DFT results

Q: What does HSE give for InAsO3 (R3m)?
A: The calculated band gap is 4.29 eV.

Task: estimate the HSE result for K$_{3}$Al$_{2}$(PO$_{4}$)$_{3}$ (Pna2$_{1}$, No. 33).
Answer: calculated band gap 6.39 eV